## Ag2Bi2Na3Rb (No. 6)
HSE06 results
theoretical band-gap energy: 0.69 eV